Within PBEsol, V6TaMo in P4/mmm is found to have a bulk modulus of 206 GPa.
Sc6InN7 in I4/mmm was studied in PBEsol, where its bulk modulus equals 207 GPa.
BaSrInAsO6 in F-43m was studied in MACE-MPA-0 (machine-learned potential), where its bulk modulus equals 138 GPa.
Within SOGGA, ZrPtIn in P-62m is found to have a bulk modulus of 161 GPa.
Within SevenNet-l3i5 (machine-learned potential), TaGaF6 in Fm-3m is found to have a bulk modulus of 34 GPa.
Within EAM (force field), CoNiAgCu in Pmm2 is found to have a bulk modulus of 127 GPa.
Within HISS, Zn3Hg3Se2S4 in Cm is found to have a bulk modulus of 68 GPa.
Within PBEsol, CsPdBr3 in C2/m is found to have a bulk modulus of 9 GPa.